Calculated properties

Within PET-OMat-S (machine-learned potential), a Co dopant on a Hf site (Co_Hf) in Hf2Si (I4/mcm) (site fraction 1/16) is found to have a substitution energy of 2.1 eV. A Li dopant on a Mg site (Li_Mg) in AgMgBa (Pnma) (site fraction 1/8) was studied in WC (remark: doubtful: it includes the strain energy of another functional's geometry), where its substitution energy equals 0.2 eV. Within HSE06, a P dopant on an O site (P_O) (site 4 of 4) in InLa3O6 (Cmc21) (site fraction 1/24) is found to have a substitution energy of 5.5 eV. A Ta dopant on a W site (Ta_W) in Rh3W (P63/mmc) (site fraction 1/6) was studied in r2SCAN, where its substitution energy equals -1.5 eV.